First-principles data

| crystal | symmetry | system | functional | remark | result | experiment |
|---|---|---|---|---|---|---|
| Sr3Sn4Sb | I4/mcm, #140 | Ba_{Sr} (11-fold site), site fraction 1/12 | WC | - | density of states within about 0.4 eV of the Fermi energy 0.484 states/eV per atom | - |
| Ta5Nb3C8 | P4/mmm | neutral Nb vacancy (site 1 of 2), 32-atom cell | r2SCAN | - | avg. 1NN radial relaxation around the defect (+ outward, − inward) 0.010 angstrom; maximum host-atom displacement 0.065 angstrom | - |
| TaWMo2Se8 | Cm, #8 | neutral Mo_{Se} (site 8 of 8), 24-atom supercell, referenced to the pure elements | PET-OMat-S (machine-learned potential) | doubtful: it includes the strain energy of another functional's geometry | E_f 4.14 eV | - |
| CoTi2S4 | C2/m, #12 | - | r2SCAN+rVV10 | - | density of states within about 0.2 eV of the Fermi energy 0.582 states/eV per atom | - |
| CeSbTe | - | (001)-oriented slab, approximately 9 Å thick, with S on the outermost Te sites | PBEsol | - | magnetic moment 0.24 μ_B/atom | - |
| RhIn4(001) surface | P4/mmm, #123 | thickness t = 12.0 Å | PBEsol | doubtful | density of states within about 0.2 eV of the Fermi energy 0.493 states/eV per atom | - |
| TaMo2C | - | (11-20)-oriented slab, about 8 Å thick, orientation given in the ordered crystal's axes, with chromium in place of the outermost molybdenum | HSE06 | doubtful | work function 3.87 eV | - |
| GdTl9Te6 | I4/m, #87 | - | r2SCANh | - | maximum site-projected spin moment 7.092 Bohr magnetons | - |
| CdSb2 | I4122, #98 | Pb_{Sb}, site fraction 1/16 | r2SCAN | - | unit-cell parameter a 8.741 angstrom; c-axis lattice parameter 5.058 angstrom; average nearest-neighbor distance at the 4-coordinate dopant site 3.026 angstrom; relative change in volume per atom 0.234 % | - |
| ZrTiN2(001) surface | I41/amd, #141 | thickness t = 8.8 Å | r2SCAN | - | density of states within about 0.2 eV of the Fermi energy 0.498 states/eV per atom | - |
| FeTi2Si2 | C2/m | (010) surface, 3.7 Å film | r2SCAN | - | density of states within about 0.2 eV of the Fermi energy 0.830 states/eV per atom | - |
| Sc6In2O | Fm-3m, #225 | - | PBEsol | without LO-TO splitting | ω_max(Γ) 425 cm⁻¹ | - |
| HfRuSb | F-43m | neutral Hf-on-Sb antisite, 24-atom cell, from the pure elements | PBEsol | - | E_f 0.32 eV | - |
| CaRh2GaGe | I4mm, #107 | neutral Rh_{Ge}, 25-atom supercell, referenced to the pure elements | HSE06 | doubtful: it includes the strain energy of another functional's geometry | E_f 2.27 eV | - |
| herzenbergite (tin monosulfide) | - | As_{S}, site fraction 1/16 | r2SCAN | - | energy of substitution 1.69 eV | - |
| TaMoRu3Pt3 | P-6m2, #187 | - | r2SCAN+rVV10 | - | density of states within about 0.4 eV of the Fermi energy 0.582 states/eV per atom | - |
| stannite Cu2HgSnTe4 | - | Zn_{Cu}, site fraction 1/8 | HSE06 | - | energy of substitution 0.06 eV | - |
| BiInSe3(001) surface | Pnma, #62 | thickness t = 13.5 Å | HSE03+SOC | - | E_vac − E_CBM 4.44 eV | - |
| Ca2MgAu3Al4 | C222, #21 | Ga_{Al} (site 1 of 3), site fraction 1/12 | vdW-DF-cx | doubtful: it includes the strain energy of another functional's geometry | energy of substitution 0.22 eV | - |
| TaW3N4(11-20) surface | P-6m2, #187 | thickness t = 7.2 Å | r2SCAN | - | work function 4.57 eV | - |
| Sc4InS2 | Cmcm, #63 | - | PBEsol | doubtful: it relaxed to a cell whose proportions differ from the given one's by over 8% | density of states within about 0.4 eV of the Fermi energy 0.634 states/eV per atom | - |
| YMnPdSi2(100) surface | I-4m2, #119 | thickness t = 8.0 Å | HSE06 | doubtful: it includes the strain energy of another functional's geometry | surface energy σ 0.33 J/m² | - |
| chalcopyrite cadmium silicon arsenide | I-42d, #122 | Rh_{Si}, site fraction 1/8 | AM05 | doubtful | calculated largest energy gap near the Fermi level 0.219 eV | undoped CdSiAs2 (chalcopyrite, I-42d): band gap 1.55 eV (at Γ) |
| Pd2Te(001) surface | I4/mmm, #139 | thickness t = 12.3 Å | r2SCAN | - | ⟨d_NN⟩ 2.691 angstrom; extent of the slab's atomic coordinates along the surface normal 10.52 angstrom; shortest interatomic distance 2.572 angstrom | - |